At the DFT (LDA) level, AlInPSb (space group #160) (+1% biaxial strain in the (0001) plane) shows a length of lattice vector a of 4.229 angstrom, a cell parameter along the c axis of 20.80 angstrom, a calculated density of 4.556 g/cm³, an average distance from each atom to its closest neighbor of 2.549 angstrom, a shortest Al–X distance (X in the first shell) of 2.514 angstrom and a maximum first-shell bond length around aluminum of 2.638 angstrom.